Ta3AlC2 (tantalum aluminum carbide) (P63/mmc), P substituting for C (P(C)), 1 out of 16 by r2SCAN+SOC -> density of states within about 0.4 eV of the Fermi level 0.223 states/eV per atom
Pd3In intermetallic (Pm-3m), Ta substituting for In (Ta(In)), 1 out of 8 by r²SCAN -> density of states within about 0.4 eV of the Fermi level 0.588 states/eV per atom
Ba11Sr3 intermetallic (C2/m) by r²SCAN -> density of states within about 0.4 eV of the Fermi level 1.738 states/eV per atom
ordered MoVS3.5Se0.5 (P3m1) by r2SCAN+D3(BJ) -> density of states within about 0.4 eV of the Fermi level 0.170 states/eV per atom, spin polarisation near the Fermi level -39.50 %, largest spin moment on one atom 1.073 μB
MoN (molybdenum nitride) (P63/mmc), La substituting for Mo (La(Mo)) (site 1 of 2), 1 out of 16 by r²SCAN -> density of states within about 0.4 eV of the Fermi level 0.381 states/eV per atom
ordered NbMoS3.5Se0.5 (P3m1) by rev-vdW-DF2 -> density of states within about 0.4 eV of the Fermi level 0.375 states/eV per atom
Nb2MoN3 (P-6m2), C substituting for N (site 2 of 3), 1 in 24 by r²SCAN -> density of states within about 0.4 eV of the Fermi level 0.389 states/eV per atom
V8O (vanadium oxide) (P42/mnm) by LDA -> density of states within about 0.4 eV of the Fermi level 0.927 states/eV per atom
Nb2MoCu intermetallic (P4/mmm) by v2-sregTM -> density of states within about 0.4 eV of the Fermi level 0.763 states/eV per atom
AgCu3Al2 (P3m1) by r2SCAN+SOC -> density of states within about 0.4 eV of the Fermi level 0.281 states/eV per atom
AuCu3 intermetallic (I4/mmm) by r2SCAN+SOC -> density of states within about 0.4 eV of the Fermi level 0.287 states/eV per atom
PdAl2 intermetallic (Fm-3m), Hg substituting for Al (Hg(Al)), 1 out of 32 by HSE06 (remark: doubtful) -> density of states within about 0.4 eV of the Fermi level 0.292 states/eV per atom
CaSb3 (C2/m), neutral Ca-on-Sb antisite (3-fold site), 32-atom cell by r²SCAN -> density of states within about 0.4 eV of the Fermi level 0.223 states/eV per atom
ZnSn4 intermetallic (C2/c) by HSE06 -> density of states within about 0.4 eV of the Fermi level 0.406 states/eV per atom
MgSbAs (Cmc21) by HSE06 -> density of states within about 0.4 eV of the Fermi level 0.100 states/eV per atom
BaIrNiAs2 (I-4m2), neutral Ni interstitial, 25-atom cell by LDA -> density of states within about 0.4 eV of the Fermi level 0.580 states/eV per atom